First-principles data

(0001)-oriented V₁₃WS₂₆ surface (P-3, No. 147) | r2SCAN | r2SCAN molecular adsorption energy of CH₄: -0.39 eV